* α-cristobalite SiO₂(101) surface with 4.9 single silanol groups per nm², band of the antisymmetric C-H stretch of CH3 bonded to N (the lower in wavenumber of 2 such; 5 modes per cell) at the reacting site before the step O-Hf(C5H5)(NMe2)2* → O-HfH(C5H5)(NMe2)* + MeN=CH2 (earlier: HfCp(NMe2)3 binds at O-H and loses NMe2 as HNMe2), 1.6 nm² cell: rev-vdW-DF2 (remark: not checked against measurements) infrared intensity per cell for polarization perpendicular to the surface 42 km/mol
* Si(100)-(2×1), with one H on each dimer atom, band of the skeletal bend at CH bonded to two C and Ru (mixed with the antisymmetric Ru-C stretch of CH bonded to two C and Ru; 2 modes per cell) at the reacting site after the step Si-H* + RuCp2 → Si-Ru(C5H5)* + CpH, 1.2 nm² cell: DFT (PBEsol) (remark: not checked against measurements; the product may have lower forms; rough, from few k-points) IIR per cell (in-plane, x + y) 220 km/mol
* (0001) face of beta-Si₃N₄ carrying 6.0 NH₂ sites and 6.0 NH sites per nm², band of the N-C stretch of CH3 bonded to N (mixed with the C-C stretch of CH3 bonded to C; the 2nd highest in wavenumber of 3 such; one mode per cell) at the reacting site after the step N-H* + Hf(NEtMe)4 → N-Hf(NEtMe)3* + HNEtMe, 1.5 nm² cell: rev-vdW-DF2 (remark: not checked against measurements; the product may have lower forms) infrared intensity per cell for polarization perpendicular to the surface 6.4 km/mol